| Crystal | Space group | Method | Mean distance between the copper site and the 12 closest atoms [angstrom] |
|---|---|---|---|
| CuAl | P2/m | r2SCAN | 2.650 |